Computed values

tetragonal Hf4C3N (I4/mmm, #139); r2SCAN meta-GGA; V/N: 12.3 Å³ per atom
In3Se4 (R-3m); r2SCAN+rVV10; shear modulus μ: 10 GPa; modulus of elasticity: 27 GPa
quartz-type gallium phosphate; r2SCAN meta-GGA; ρ: 3.55 g cm⁻³; formation energy with respect to competing phases: -60 meV per atom; cohesive energy per atom: 5.24 eV per atom; vs expt.: density 3.567 g/cm³ (trigonal)
cubic Sc2RhGa (Fm-3m, #225), (311)-oriented surface; r2SCAN+rVV10; surface energy σ: 1.72 J m-2